r²SCAN on HSE06 geometries run on diamond cubic Si (space group Fd-3m), Au on Si's site next to B on Si's site, charge 0, spin 1, about C1 symmetry, nucleus: Si with 4 Si at 2.35 to 2.36 Å, 6.81 Å from the atom with the most spin (remark: the ground state is unsure; the isotropic part lacks core polarization) finished: ²⁹Si isotropic hf coupling (Axx + Ayy + Azz)/3 = -11.8 MHz, axial component b of the ²⁹Si hyperfine tensor (A∥ = a + 2b) = -2.08 MHz